[r2SCAN+rVV10] clean TiSi2(001) with the C54 structure, reaction MoO2Cl2 → MoO2Cl* + Cl* at a full inhibitor layer of butanethiol (bound by BuSH → C4H9S* + H*; 5.1 per nm²), less one molecule per cell,, 1.57 nm² supercell (remark: not checked against measurements; other bonds change too; the slab has a lower form): reaction energy before product desorption, relative to the separated reactants = -2.47 eV
[r2SCAN meta-GGA] NiSi (Pnma), H trapped at a vacancy of Ni (remark: not checked against measurements): common logarithm of the vacancy content per matrix atom that puts half of the H in H–vacancy complexes at 100 °C = -5.1, common logarithm of the vacancy content per matrix atom that puts half of the H in H–vacancy complexes at 400 °C = -3.1, common logarithm of the vacancy content per matrix atom that puts half of the H in H–vacancy complexes at 800 °C = -2.2
[ωB97M-V//r2SCAN+rVV10] a-MoO3 with 4.1 OH/nm² (Mo native oxide model), inhibitor layer of butylphosphonic acid (bound by BuPO3H2 + OH* → PC4H10O3* + H2O), 1.46 nm² supercell (remark: r2SCAN+rVV10 missed its lab check on layers' densities and losses; one patch of a glass that a learned potential made; sensitive to the site; some protons have moved): areal density at saturation (limit: no sites left, or further molecules bound more than 0.5 eV less strongly than the first) = 3.4 molecules per nm²
[DFT-LDA] tantalum and nitrogen co-doped monoclinic HfO2 (P21/c) with cation-site and anion-site dopant fractions of 12.5% and 6.25% respectively, cell and ions relaxed to zero stress, single Hf28Ta4O60N4 SQS cell (remark: not checked against measurements): energy above the polar orthorhombic phase (Pca2_1) = -65.2 meV per formula unit
[r2SCAN meta-GGA] cubic C (No. 227), tensile axis ∥ [100], all other σij = 0: interatomic distance for the most elongated C–C neighbor pair under 27.5% tensile strain = 1.704 Å, interatomic distance for the most elongated C–C neighbor pair under 30% tensile strain = 1.722 Å, interatomic distance for the most elongated C–C neighbor pair under 32.5% tensile strain = 1.742 Å, interatomic distance for the most elongated C–C neighbor pair under 35% tensile strain = 1.761 Å, interatomic distance for the most elongated C–C neighbor pair under 37.5% tensile strain = 1.781 Å, interatomic distance for the most elongated C–C neighbor pair under 40% tensile strain = 1.802 Å
[r2SCAN+rVV10] polar orthorhombic (Pca21) ZrO2 with La on 12.5% of the cation sites, Ce on 6.25% of the cation sites and compensating vacancies on 3.12% of the O sites, stress-free, one quasi-random Zr26La4Ce2O62 cell (remark: the polar phase is strongly distorted): average Born effective charge of La = 4.27 e, average Born effective charge of Zr = 5.39 e, average Born effective charge of Ce = 5.32 e, average Born effective charge of O = -2.71 e
[DFT-LDA] TiO2 in the rutile structure with Sn occupying 1 of the Ti sites in 8 formula units, coherent epitaxial (101) film on RuO2 substrate, space group P-1, parent rutile axes (remark: not checked against measurements; for one orientation of the dopants): a = 4.589 Å, unit cell parameter b = 4.430 Å, c-axis length = 2.968 Å, volume per f.u. = 30.16 Å^3, maximum deviation from 90° of the angles between lattice vectors = 1.6 deg
[ωB97M-V//PBE0-D3(BJ)] gas-phase reaction ReH(CO)5 → ReH(CO)4 + CO (remark: not checked against measurements): bond dissociation enthalpy, ΔH_298 = 191.3 kJ mol⁻¹, ΔrG (298 K, 1 bar) = 141 kJ mol⁻¹, ΔrG (500 K, 1 bar) = 106 kJ mol⁻¹, ΔrG (700 K, 1 bar) = 70 kJ mol⁻¹
[r2SCAN meta-GGA] cubic Al (No. 225), freestanding 1.15 nm thick membrane with (111) surface orientation, made, 5-atomic-layer slab, ordered N adsorption on the top side at a coverage of 7.3 × 10¹⁴ atoms/cm² (remark: this method missed its lab check on elements' work functions): average work function of the top and bottom surfaces = 3.74 eV
[transition-state theory on rev-vdW-DF2//r2SCAN+rVV10] bare W(110), reaction Zr(NMe2)4 → C8H23N4Zr* + H* (by C-H scission; Zr(NMe2)4 = tetrakis(dimethylamido)zirconium) at a full inhibitor layer of bis(dimethylamino)dimethylsilane (bound by SiMe2(NMe2)2 → SiC4H12N* + C2H6N*; 1.3 per nm²), 1.48 nm² cell, gas at 10 Pa (remark: not checked against measurements; assumes that the H is carried off; other bonds change too; with estimated vibrations): log10 of the net rate per site in s⁻¹ at 150 °C, ignoring competing reactions = -16.8, log10 of the net rate per site in s⁻¹ at 250 °C, ignoring competing reactions = -15.0, log10 of the net rate per site in s⁻¹ at 350 °C, ignoring competing reactions = -13.7
[harmonic transition-state theory on rev-vdW-DF2] SiClI3(ads) → SiClI2(ads) + I(ads) on CoSi(100) with mixed Co/Si termination (remark: this method missed its lab check on barriers; an adsorbate has partly split): log10 kf(200 °C) in s⁻¹ = 11.9, log10 kf(300 °C) in s⁻¹ = 11.9, log10 kf(400 °C) in s⁻¹ = 12.0
[r2SCAN+rVV10] atomic Cl adsorbed on bare TiN(111), ending in Ti, θ = 1.08 nm⁻² (remark: the slab's magnetism is unchecked; the slab's magnetism is probably much exaggerated): surface deformation energy = 0.03 eV, interaction energy of the strained adsorbate and surface in the distortion/interaction analysis = -5.42 eV, dispersion component of the adsorption energy from the nonlocal correlation functional = -0.16 eV, ΔZPE of adsorption = 0.04 eV, highest-frequency harmonic mode of the adsorbate = 332 cm^-1